Simulation summary

formula	symmetry	functional	remark	result
CaPd4CuGa2	R-3m	DFT (r2SCAN)	-	mean atomic volume 16.6 Å³/atom
Sc2Pt9Ag	P4/mmm, No. 123	DFT (r2SCAN)	-	R(450 nm) 66 %; R(550 nm) 65 %; R(633 nm) 54 %; R(650 nm) 52 %
SrLaRu2Si2	P4mm, No. 99	DFT (r2SCAN)	-	electron occupation of the 5d subshell per lanthanum atom 2.2; normalized first moment of the occupied La 5d projected density of states about E_F -2.26 eV; electron occupation of the 4f subshell per lanthanum atom 0.2; normalized first moment of the occupied La 4f projected density of states about E_F -1.94 eV; electron occupation of the 4d subshell per ruthenium atom 7.5; normalized first moment of the occupied Ru 4d projected density of states about E_F -2.64 eV
CaAg3In2	Cmcm	DFT (r2SCAN)	-	Ag–Ag nearest-neighbor distance 2.74 Å; nearest-neighbour bond length d(Ag–In) 2.78 Å; nearest-neighbour bond length d(Ca–Ag) 3.10 Å
YMoGe	Pnma, No. 62	DFT (r2SCAN)	-	electron occupation of the 4p subshell per germanium atom 3.0; normalized first moment of the occupied Ge 4p projected density of states about E_F -2.61 eV
Sr2Ni4InAs3	P-4m2	DFT (r2SCAN)	-	mean atomic volume 17.9 Å³/atom
C18H36La2O18S6	P-1, No. 2	r2SCAN+rVV10	-	ΔE_f -0.79 eV atom⁻¹
Ag2SiTe2Se	Cmc2_1, No. 36	hybrid DFT (HSE06)	-	calculated energy band gap 1.11 eV
SrCa2P2	P-3m1, No. 164	r2SCAN+rVV10	-	m* of holes parallel to the (001) plane 3.1 m₀; hole effective mass along the c axis 0.53 m₀
Ag2AuGa	Pnma, No. 62	DFT (r2SCAN)	-	average atomic basin volume of silver from Bader analysis 17.4 Å3; average atomic basin volume of gold from Bader analysis 21.3 Å3; average atomic basin volume of gallium from Bader analysis 14.4 Å3
Sr3Ca4Mg	P4/mmm, No. 123	DFT (r2SCAN)	-	imaginary dielectric function ε_2 (interband only) at 3 eV 2.5; imaginary dielectric function ε_2 (interband only) at 5 eV 2.2
CaCo2F6	P-31m, No. 162	r2SCAN+U	-	bulk modulus B 83 GPa
Ag6IrF12	R-3	DFT (r2SCAN)	-	volume scaling exponent of the magnetic moment 0.00; bulk modulus 55.1 GPa
Ba6Ag2O	P2_1/c, No. 14	DFT (r2SCAN)	-	zz component of the Ag electric-field-gradient tensor in its principal axis system 4.67 ×10²¹ V/m²; electric field gradient asymmetry η at the silver nucleus 0.51; zz component of the O electric-field-gradient tensor in its principal axis system -1.55 ×10²¹ V/m²; electric field gradient asymmetry η at the oxygen nucleus 0.63; O NQCC (absolute value) 0.957 MHz; highest nuclear quadrupole resonance frequency of oxygen 0.269 MHz
Ca4ZnAl3	Pmm2, No. 25	DFT (r2SCAN)	metallic, and in good metals electrons carry most of the heat	Pugh's ductility index (B/G) 1.51; longitudinal sound velocity 5.09 km/s; speed of sound (transverse waves) 3.02 km/s; average sound velocity 3.34 km/s; Debye temperature θ_D 332 K; minimum phonon thermal conductivity 0.69 W/m·K
CsPbTaO4	P2_1/m, No. 11	r2SCAN+rVV10	-	electron effective mass for density of states calculations 1.2 m₀; N_C (300 K) 3.4e+19 per cm³; energy separation between the two lowest conduction bands 0.73 eV; effective mass (holes) 1.8 m₀; hole density-of-states effective mass 2.3 m₀; valence band effective density of states N_v at room temperature 9e+19 per cm³
BaY2Si2O7F2	P-1, No. 2	DFT (r2SCAN)	-	electron occupation of the 2p subshell per oxygen atom 5.1; band center ε_2p − E_VBM of occupied O states -2.32 eV; electron occupation of the 2p subshell per fluorine atom 5.6; band center ε_2p − E_VBM of occupied F states -3.05 eV
SrAuAl6	P4/mmm, No. 123	DFT (r2SCAN)	-	elastic stiffness C11 140 GPa; elastic stiffness C12 20.8 GPa; elastic stiffness C13 60.4 GPa; elastic stiffness C33 124 GPa; elastic stiffness C44 53.2 GPa; elastic stiffness C66 36.8 GPa
CuCd2GaS4	Cm, No. 8	DFT (r2SCAN)	-	elastic stiffness C46 -2.0 GPa
Cs2C2O4	P21/c	DFT (r2SCAN)	-	nearest-neighbour bond length d(C–O) 1.26 Å; nearest-neighbour bond length d(Cs–O) 3.08 Å
ZnV2O4	Cm, No. 8	r2SCAN+U	-	nearest-neighbour bond length d(V–O) 1.92 Å; nearest-neighbour bond length d(Zn–O) 1.96 Å
C32H26O8	P-1, No. 2	r2SCAN+rVV10	-	effective electron mass in the a direction 1.2 m₀
SrSn3Se4	Pm, No. 6	r2SCAN+rVV10	-	mean atomic volume 27.7 Å³/atom
TlAcF4	I4_1/amd, No. 141	DFT (r2SCAN)	-	electron effective mass for density of states calculations 1.9 m₀; N_C (300 K) 6.6e+19 per cm³; energy separation between the two lowest conduction bands 0.59 eV; effective mass (holes) 5.0 m₀; hole density-of-states effective mass 11 m₀; valence band effective density of states N_v at room temperature 9.6e+20 per cm³